Computed values

At the r2SCAN level, the (111) face of MgLa₃ (Pm-3m) shows a surface energy per unit area of 0.8 J/m2.
According to r2SCAN, the (100) surface of Mn3GaN (Pm-3m) has a surface energy per unit area of 1.1 J/m2.
At the r2SCAN level, the (001) face of AlMo₂Nb (P4₂/mmc) (a different cut) shows a surface energy per unit area of 2.7 J/m2.
At the r2SCAN level, the (0001) surface of LuAgSn (P63mc) shows a surface energy per unit area of 1.4 J/m2.
According to r2SCAN, the (101) surface of LaMgAl (Pnma) has a surface energy per unit area of 0.8 J/m2.